Simulation summary

| crystal | case | method | remark | shortest bond length Ti-N [Å] | longest bond length Ti-N [Å] | bond length Ti-O (to the adsorbate) [Å] |
|---|---|---|---|---|---|---|
| clean TiN(100) surface | surface Ti atom (bonded to 5 N, and to O of the adsorbate; 0.2 Å above the adsorbate-free surface's top heavy atom) beside the adsorbed product of the step MeOH → OMe* + H* (MeOH dissociates at a bond to H), θ = 0.86 nm⁻² | r2SCAN+rVV10 | the program warned about the relaxation's electronic state; the product may have lower forms | 2.13 | 2.31 | 1.83 |